Formula	Symmetry	System	Theory	Remark	Result	expt.
BiFeSbO6	P312	at 300 K	r²SCAN+U	metallic, and in good metals electrons carry most of the heat; the lattice part leaves out scattering by electrons, so may be too high	a-axis lattice thermal conductivity 5.7 W m-1 K-1; κ_L along b 5.7 W m-1 K-1; lattice thermal conductivity along [001] 4.3 W m-1 K-1	-
zinc blende GaP	F-43m	at 300 K	DFT (r2SCAN)	-	κ_lat 100 W m-1 K-1; phonon thermal conductivity of the isotopically pure crystal 110 W m-1 K-1; lattice contribution to the thermal conductivity with 100 nm grains 23 W m-1 K-1; lattice thermal diffusivity 57 mm²/s; isochoric heat capacity Cv 1.78 MJ/(m³ K); heat-capacity-weighted mean anharmonic linewidth relative to frequency (%) 0.59	thermal conductivity = 75.2 W/(m K) (cubic, 298 K)